{"compound": "Ga vacancy with added 3 H near the interface of Al₂SiO₅ on GaN(0001)", "system": "3.5 Å into the GaN from its (0001) gallium-face interface with Al₂SiO₅ (interface 1)", "method": "HISS", "remark": "one site in one model; one charge is only metastable; includes a wider rearrangement of the stack; an unsure charge correction; its depth differs with its charge; the same calculation in HSE06 missed its lab check", "thermodynamic charge transition level ε(+2/+1) referenced to the GaN valence band maximum [eV]": -0.42}
{"compound": "amorphous In-Zn mixed oxide with a molar In-to-Zn ratio of 1:5", "system": "Zn atom (bonded to 4 O; 3.11 Å from the defect) at two interstitial H from a split H2 (charge 0; as one H on metal and a hydroxyl; the metals nearest to either H are Zn at 1.7 Å, Zn at 1.7 Å, Zn at 2.3 Å, Zn at 2.4 Å and Zn at 2.6 Å)", "method": "r²SCAN", "remark": "not checked against measurements; a learned potential made the glass; with the core hole its sign may differ", "initial-state Zn 1s binding energy relative to the average for zinc in the defect-free film [eV]": -0.08, "initial-state Zn 1s core-level binding energy shift relative to the same atom in the defect-free structure [eV]": 0.03}
{"compound": "the reaction Al(N(CH3)2)2(EtCp)* → Al(N(CH3)2)(EtCp)* + N(CH3)2* on Al/Ir-terminated IrAl(110)", "method": "harmonic transition-state theory on RPBE//rev-vdW-DF2", "remark": "an adsorbate's ring lies on the surface, and has nearly left its metal", "log10 kf(200 °C) in s⁻¹": 2.2, "log10 kf(300 °C) in s⁻¹": 4.2, "log10 kf(400 °C) in s⁻¹": 5.5, "log10 of the backward rate constant in site⁻¹ s⁻¹ at 300 °C and unit coverages": 1.3}
{"compound": "the reaction (CH3)3CNH2* → CH3C(CH2)(CH3)NH2* + H* on Mo(110) precovered with 1.8 CH2CHCHCH2 per nm²", "system": "1.12 nm² cell", "method": "harmonic transition-state theory on optB88-vdW//rev-vdW-DF2", "remark": "the same calculation in rev-vdW-DF2 missed its lab check on clean surfaces' barriers; the layer has a lower arrangement that the search missed; may be too fast, as any rise to the separated fragments isn't counted", "log10 kf(200 °C) in s⁻¹": 6.3, "log10 kf(300 °C) in s⁻¹": 7.3, "log10 kf(400 °C) in s⁻¹": 8.0}
{"compound": "*CH₂NH₂ → *CHNH₂ + *H on NiAl(100) (Al-terminated)", "method": "rev-vdW-DF2", "remark": "not checked against measurements", "ΔEr (each adsorbed species calculated separately) [eV]": 0.23}
{"compound": "initially bare amorphous InGaZnO4, then modified (added HBr: 0.9 per nm²)", "system": "recoil ejection of Br from the surface, kick along the outward normal to the Br atom, which has 2 Br-Zn bonds to the surface and is outermost, 1.16 nm² cell at 0 K", "method": "PBEsol on r2SCAN geometries", "remark": "not checked against measurements; not converged with the k-mesh; a learned potential made the glass", "ΔE for removal of neutral Br to infinity (all atoms frozen) [eV]": 4.14}
{"compound": "a-InGaZnO (In:Ga:Zn = 2:1:2)", "system": "O atom (neighbours Ga at 1.84 Å (which has 4 O), Ga at 1.85 Å (4 O), Zn at 1.98 Å (4 O)), pristine, quenched model 7", "method": "r2SCAN ΔSCF", "remark": "not checked against measurements; a learned potential made the glass", "ΔBE(O 1s) relative to the O mean in the defect-free film [eV]": 0.71}
{"compound": "β-Si3N4(0001) with 6.0 Cl and 6.0 NH per nm²", "system": "etch step (*N)SiCl3 + HCl(g) + H2O(g) → *NH + H2O(g) + SiCl4(g) (HCl breaking the last Si-N back bond, with H2O as the proton's relay; once the site has reacted with 2 HCl), 1.50 nm² cell", "method": "rev-vdW-DF2//r2SCAN+rVV10", "remark": "r2SCAN+rVV10 missed its lab check on barriers; includes the strain of a crowded layer", "barrier height ΔE‡ above the adsorbed pre-reaction complex [eV]": 1.38, "transition-state energy relative to the separated reactants [eV]": 0.77, "ΔE‡_rev (adsorbed products → TS) [eV]": 2.58, "overall activation barrier including desorption (largest uphill energy difference from any state to a later one) [eV]": 1.38}
{"compound": "HfNBr₂* + H* → HfNBr* + HBr* step on the (100) surface of HfN with mixed Hf/N termination", "method": "harmonic transition-state theory on r2SCAN+rVV10//rev-vdW-DF2", "remark": "the same calculation in rev-vdW-DF2 missed its lab check on barriers; freeing the products takes more than this barrier; a much lower path may exist; the path's real top is probably higher; only an estimate, as no saddle converged; a reactant or product has no intact minimum", "lg(kf/s⁻¹) at 200 °C, site-normalised, unit coverages": -21.5, "lg(kf/s⁻¹) at 300 °C, site-normalised, unit coverages": -15.2, "lg(kf/s⁻¹) at 400 °C, site-normalised, unit coverages": -10.9}
{"compound": "ZnO", "space_group": "P6₃mc, hexagonal", "system": "aluminum on the zinc sublattice at a threading screw dislocation with b = [0001], Burgers vector b = [0001], ξ ∥ [0001], most stable core structure found, defect spacing of 10.4 Å along the dislocation line", "method": "HSE06 on r2SCAN geometries", "remark": "the same calculation in r2SCAN missed its lab check in Si", "binding energy to the dislocation (positive = attractive) at a Fermi level 0.39 eV above the VBM [eV]": 0.30, "binding energy to the dislocation (positive = attractive) at a Fermi level 2.42 eV above the VBM [eV]": 0.30}
{"compound": "initially bare Si(111), with adatoms and rest atoms (2×2), after adsorbing 1.3 Cl per nm²", "system": "1.53 nm² cell", "method": "rev-vdW-DF2//r2SCAN+rVV10", "remark": "r2SCAN+rVV10 missed its lab check on level shifts", "vacuum potential energy step change from the unmodified surface, relative to the deep-slab potential [eV]": 0.18}
{"compound": "hexagonal La2O3", "space_group": "P-3m1", "system": "Ge on La's site, net spin 1 μB at charge 0 and 0 μB at charge -1, in a metastable form at charge -1", "method": "DD-r2SCAN + one-dimensional multiphonon theory with HSE06 coupling", "remark": "one charge is never the lowest (negative U); one vibration describes it poorly; depends on where the coupling is taken; such values missed their lab check badly, and real capture can be far faster", "direct NMP electron capture cross section, 300 K, charge state 0 [cm²]": 1.3e-17}
{"compound": "a-SiO₂ with 4.1 F atoms/nm²", "system": "etch step (*O)2SiF2 + CHF3(g) → (*O)SiF3 + *OCHF2 (CHF3 breaking the Si-O back bond; once the site has reacted with 1 HF), reacting Si: initial d(Si-F) = 1.56, 1.57 Å, d(Si-O) = 1.60, 1.60 Å, 1.60 Å bond broken, 1.45 nm² supercell", "method": "rev-vdW-DF2//r2SCAN+rVV10", "remark": "r2SCAN+rVV10 missed its lab check on barriers; one patch of a glass that a learned potential made; one site of one small amorphous model; the surface is metastable, as it has a lower form", "barrier height ΔE‡ above the adsorbed pre-reaction complex [eV]": 2.42, "transition-state energy relative to the separated reactants [eV]": 2.12, "reverse activation energy [eV]": 2.45, "overall Ea (max. rise from any state to a later state) [eV]": 2.42}
{"compound": "amorphous Ga-Zn mixed oxide with a molar Ga-to-Zn ratio of 1:2", "system": "O atom (bonded to 1 Ga and 2 Zn; 2.58 Å from the defect) at interstitial H (charge -1; as H on metal; nearest metals Zn at 1.6 Å, Zn at 1.7 Å, Zn at 2.3 Å, Zn at 2.5 Å and Ga at 2.9 Å)", "method": "r²SCAN", "remark": "not checked against measurements; a learned potential made the glass; usually not the lowest form at this charge; without the cell's charged background, about 0.2 eV higher per unit of positive charge; with the core hole its sign may differ", "initial-state O 1s binding energy relative to the average for oxygen in the defect-free film [eV]": -0.78, "initial-state O 1s core-level binding energy shift relative to the same atom in the defect-free structure [eV]": -0.13}
{"compound": "Ge₄SeS₃", "space_group": "P1̄, triclinic", "system": "C_Ge, ordered alloy, 2i site coordinated by 2 S and 1 Se, average bond length 2.47 Å, elemental reservoirs", "method": "rev-vdW-DF2 with HSE06 band edges", "remark": "not checked against measurements", "formation energy for EF in the middle of the band gap [eV]": 3.92, "most stable charge state with the Fermi level at midgap [e]": 0.00}
{"compound": "Pd₂Al₃", "space_group": "P3̄m1, trigonal", "system": "freestanding 0.8 nm thick membrane with (101̄0) surface orientation, made, 7 atomic planes, both outermost planes Al, [0001] transport at 300 K", "method": "PBEsol + non-self-consistent spin-orbit coupling on rescaled r2SCAN geometries", "remark": "not checked against measurements", "ballistic electrical conductance per unit width with a rigid -0.2 eV shift of the Fermi level [G₀/nm]": 3.33, "ballistic electrical conductance per unit width with a rigid -0.1 eV shift of the Fermi level [G₀/nm]": 3.35, "ballistic electrical conductance per unit width with a rigid +0.1 eV shift of the Fermi level [G₀/nm]": 3.13, "ballistic electrical conductance per unit width with a rigid +0.2 eV shift of the Fermi level [G₀/nm]": 3.40}
{"compound": "VSi₂", "space_group": "P6₂22, hexagonal", "system": "suspended 1.17 nm diameter [21̄1̄0]-oriented nanowire, 39 atoms per unit cell, composition V₁₃Si₂₆", "method": "PBEsol on rescaled r2SCAN geometries", "remark": "partly reconstructed from the ideal cut", "N(EF) [states/(eV atom)]": 0.559}
{"compound": "GaP", "system": "Si_Ga-V_Ga associate, charge 0, spin 1, about Cs symmetry, nucleus: Si with 4 P at 2.23 to 2.30 Å, part of the defect, 4.55 Å from the atom with the most spin", "method": "PBEsol on HSE06 geometries", "remark": "the isotropic part lacks core polarization", "isotropic hyperfine interaction with the ²⁹Si nucleus [MHz]": 2.93, "anisotropic ²⁹Si hyperfine constant b (A∥ = a + 2b) [MHz]": 0.13}
{"compound": "(1̄11)-oriented monoclinic ZrO₂ after surface hydroxylation (4.5 × 10¹⁴ OH/cm² in bridging sites)", "system": "surface Zr atom (bonded to 6 O, and to Cl of the adsorbate; 1.7 Å below the adsorbate-free surface's top heavy atom; one of 2 alike) beside intact adsorbed SiCl4, θ = 0.75 nm⁻²", "method": "r2SCAN+rVV10", "remark": "partly dissociated, with a bond stretched by over 18%; a bond of the surface opens", "smallest bonded Zr–O distance [angstrom]": 2.00, "maximum bond distance r_max(Zr–O) [angstrom]": 2.28, "distance from surface Zr to the bonded Cl atom of the adsorbate [angstrom]": 2.67}
{"compound": "cubic In₂O₃", "system": "P_O, charge +2, spin 1/2, about C1 symmetry, nucleus: In with 4 O at 2.07 to 2.17 Å and 1 P at 2.36 Å, 2.36 Å from the atom with the most spin", "method": "r2SCAN on HSE06 geometries", "remark": "this charge is never the stable one; the isotropic part lacks core polarization", "isotropic hyperfine coupling constant a_iso for ¹¹⁵In [MHz]": -101, "anisotropic ¹¹⁵In hyperfine interaction constant b (A∥ = a + 2b) [MHz]": 4.83}
{"compound": "Si dangling bond (backed by three C) with added SH near the interface of SiO2 on the polar faces of 4H-SiC (model 3)", "system": "0.7 Å deep in 4H-SiC, interface 1, Si-face (0001) 4H-SiC/SiO₂", "method": "TASK", "remark": "one site in one model; one charge is only metastable; a lower structure may be missing; the passivant also bonds to other atoms; its rebonding leaves an atom further out short of a bond; its depth differs with its charge; the same calculation in HSE06 missed its lab check", "+2/0 CTL referenced to the 4H-SiC VBM [eV]": -0.77}
{"compound": "Mo₃Al", "space_group": "Pm3̄n, cubic", "system": "Pt diffusion by exchange with a vacancy, occupying the Mo lattice site, associated with a missing Mo atom", "method": "r²SCAN", "Q_Bader(Pt), lowest-energy state [e]": -1.83, "local magnetic moment on Pt in the most stable configuration [μ_B]": 0, "relaxation volume Ω_rel of the lowest-energy state [Å3]": -5.0, "shortest Pt-Al distance in the lowest-energy state [angstrom]": 2.61, "shortest Pt-Mo distance in the lowest-energy state [angstrom]": 2.64}
{"compound": "gas-phase dissociation PdCpH → PdH + Cp", "method": "PBE0-D3(BJ)//ωB97X-D3(BJ)", "remark": "not checked against measurements", "energy required to break the bond at T = 0 K [eV]": 1.94}
{"compound": "substitutional C on an O site near the amorphous SiO₂/amorphous InGaZnO₄ interface", "system": "distance from interface 2 into the amorphous InGaZnO₄: 2.5 Å", "method": "HSE", "remark": "one site in one model; shallow levels aren't counted; includes a wider rearrangement of the stack", "equilibrium trap charge state with EF at Ev of a-InGaZnO₄ [e]": 6, "charge state of lowest formation energy at the conduction band minimum of amorphous InGaZnO₄ [e]": 4}